With r2SCAN+rVV10 shifted to the HSE06 gap, we obtain for TcK₂I₂Cl₄ (C2/m, No. 12) a nb(589 nm) of 2.12, a n (λ = 589 nm, E at 17° to c) of 2.12 and a 589 nm refractive index along an indicatrix axis inclined at 52° to a of 2.55.

Calculations on VAl₄MgO₈ (R3m, No. 160) with r2SCAN+U shifted to the HSE06 gap yield a no(589 nm) of 1.77 and a real part of the refractive index for E ∥ c at 589 nm of 1.80.

With r2SCAN+U shifted to the HSE06 gap, we obtain for Ti₂CrSr₃O₉ (C2/m, No. 12) a 589 nm refractive index along an indicatrix axis inclined at 34° to a of 2.26, a n (λ = 589 nm, E at 35° to c) of 2.43 and a nb(589 nm) of 2.46.

With r2SCAN shifted to the HSE06 gap, we obtain for W₂CuErO₈ (P-1, No. 2) a n (λ = 589 nm, E at 8° to c) of 2.15, a refractive index n for 589 nm light polarised nearly normal to the b–c plane of 2.44 and a principal refractive index at 589 nm (28° from b) of 2.60.

Calculations on Fe₅SbP₆O₂₄ (P1, No. 1) with r2SCAN+U shifted to the HSE06 gap yield a n (λ = 589 nm, E at 60° to c) of 1.82, a principal refractive index at 589 nm (55° from b) of 1.82 and a 589 nm refractive index along an indicatrix axis inclined at 26° to a of 1.84.

With r2SCAN+rVV10 shifted to the HSE06 gap, we obtain for C₈H₈N₁₈O₈ (P-1, No. 2) a principal refractive index at 589 nm (40° from b) of 1.45, a 589 nm refractive index along an indicatrix axis inclined at 35° to a of 2.05 and a n (λ = 589 nm, E at 19° to c) of 2.18.

With r2SCAN+rVV10 shifted to the HSE06 gap, we obtain for In₂LaTlCl₆ (R3, No. 146) a no(589 nm) of 2.08 and a real part of the refractive index for E ∥ c at 589 nm of 2.15.

Calculations on Cs2TcOBr5 (I4mm) with r2SCAN+rVV10 shifted to the HSE06 gap yield a no(589 nm) of 2.07 and a real part of the refractive index for E ∥ c at 589 nm of 2.06.

Calculations on CsCo4Cl8 (P3) with r2SCAN+U+rVV10 shifted to the HSE06 gap yield a no(589 nm) of 1.93 and a real part of the refractive index for E ∥ c at 589 nm of 1.42.

With r2SCAN shifted to the HSE06 gap, we obtain for NpCa₃N₄ (I4/mmm, No. 139) a no(589 nm) of 2.73 and a real part of the refractive index for E ∥ c at 589 nm of 2.61.

Calculations on PuCa₂KO₆ (R3, No. 146) with r2SCAN shifted to the HSE06 gap yield a no(589 nm) of 2.09 and a real part of the refractive index for E ∥ c at 589 nm of 2.06.

Calculations on Rb2PbPuO6 (R-3m) with r2SCAN shifted to the HSE06 gap yield a no(589 nm) of 2.92 and a real part of the refractive index for E ∥ c at 589 nm of 2.80.

Calculations on W₃PbRb₂O₁₂ (R-3m, No. 166) with r2SCAN shifted to the HSE06 gap yield a no(589 nm) of 2.24 and a real part of the refractive index for E ∥ c at 589 nm of 2.28.

With r2SCAN shifted to the HSE06 gap, we obtain for TiRa₃O₅ (I4/mcm, No. 140) a no(589 nm) of 1.99 and a real part of the refractive index for E ∥ c at 589 nm of 2.00.

Calculations on MgBiS₂Cl (C2/m, No. 12) with r2SCAN shifted to the HSE06 gap yield a n (λ = 589 nm, E at 33° to c) of 2.49, a 589 nm refractive index along an indicatrix axis inclined at 33° to a of 2.79 and a nb(589 nm) of 2.83.

With r2SCAN+rVV10 shifted to the HSE06 gap, we obtain for C₂₀H₁₀O₂ (C2/c, No. 15) a real part of the refractive index for E ∥ c at 589 nm of 2.16, a nb(589 nm) of 2.31 and a refractive index along the a axis at 589 nm of 2.44.

Calculations on TiBeNa₂S₄ (I-4, No. 82) with r2SCAN shifted to the HSE06 gap yield a no(589 nm) of 2.35 and a real part of the refractive index for E ∥ c at 589 nm of 2.30.

With r2SCAN shifted to the HSE06 gap, we obtain for TlRh(SO4)2 (C2/m) a 589 nm refractive index along an indicatrix axis inclined at 34° to a of 1.86, a n (λ = 589 nm, E at 26° to c) of 1.90 and a nb(589 nm) of 1.90.

With r2SCAN+rVV10 shifted to the HSE06 gap, we obtain for K2SeS5 (P1) a principal refractive index at 589 nm (42° from b) of 2.26, a n (λ = 589 nm, E at 27° to c) of 2.55 and a principal refractive index at 589 nm (63° from b) of 2.80.

With r2SCAN shifted to the HSE06 gap, we obtain for RhCaLi₂F₈ (Cmmm, No. 65) a refractive index along the a axis at 589 nm of 1.56, a nb(589 nm) of 1.70 and a real part of the refractive index for E ∥ c at 589 nm of 1.60.

Calculations on SnLi₂Cs₂Br₆ (C2/m, No. 12) with r2SCAN+rVV10 shifted to the HSE06 gap yield a 589 nm refractive index along an indicatrix axis inclined at 8° to a of 1.87, a nb(589 nm) of 1.89 and a refractive index (589 nm, nearly ⊥ ab plane) of 1.92.

With r2SCAN+rVV10 shifted to the HSE06 gap, we obtain for ZnHgTe₂ (Pna2₁, No. 33) a refractive index along the a axis at 589 nm of 3.30, a nb(589 nm) of 3.37 and a real part of the refractive index for E ∥ c at 589 nm of 3.36.

With r2SCAN+rVV10 shifted to the HSE06 gap, we obtain for C₆H₉ClN₂ (P-1, No. 2) a n (λ = 589 nm, E at 37° to c) of 1.59, a 589 nm refractive index along an indicatrix axis inclined at 35° to a of 1.75 and a principal refractive index at 589 nm (30° from b) of 1.83.

With r2SCAN+rVV10 shifted to the HSE06 gap, we obtain for Rb3Tl3HgCl8 (R-3m) a no(589 nm) of 1.80 and a real part of the refractive index for E ∥ c at 589 nm of 1.83.

Calculations on C₁₄H₂₂Cd₂N₆O₁₂ (P-1, No. 2) with r2SCAN+rVV10 shifted to the HSE06 gap yield a n (λ = 589 nm, E at 43° to c) of 1.61, a principal refractive index at 589 nm (38° from b) of 1.66 and a 589 nm refractive index along an indicatrix axis inclined at 22° to a of 1.77.

Calculations on TlUO3Cl (P21/m) with r2SCAN shifted to the HSE06 gap + spin-orbit coupling yield a n (λ = 589 nm, E at 35° to c) of 2.05, a 589 nm refractive index along an indicatrix axis inclined at 20° to a of 2.11 and a nb(589 nm) of 2.17.

With r2SCAN+U shifted to the HSE06 gap, we obtain for GaMnLaO₅ (Pbam, No. 55) a refractive index along the a axis at 589 nm of 2.18, a nb(589 nm) of 2.35 and a real part of the refractive index for E ∥ c at 589 nm of 2.27.

Calculations on MoLaO₄Br (Pc, No. 7) with r2SCAN shifted to the HSE06 gap yield a real part of the refractive index for E ∥ c at 589 nm of 2.17, a nb(589 nm) of 2.21 and a refractive index along the a axis at 589 nm of 2.24.

Calculations on TaCsS₃ (P6₃mc, No. 186) with r2SCAN+rVV10 shifted to the HSE06 gap yield a no(589 nm) of 2.45 and a real part of the refractive index for E ∥ c at 589 nm of 3.22.

With r2SCAN shifted to the HSE06 gap, we obtain for SnBeAg₂S₄ (I-4, No. 82) a no(589 nm) of 2.78 and a real part of the refractive index for E ∥ c at 589 nm of 2.84.

Calculations on Mg6CdZnO8 (P4/mmm) with r2SCAN shifted to the HSE06 gap yield a no(589 nm) of 1.84 and a real part of the refractive index for E ∥ c at 589 nm of 1.82.

With r2SCAN shifted to the HSE06 gap, we obtain for ErPN₂ (P2₁/m, No. 11) a nb(589 nm) of 1.86, a refractive index (589 nm, nearly ⊥ ab plane) of 2.40 and a 589 nm refractive index along an indicatrix axis inclined at 8° to a of 2.47.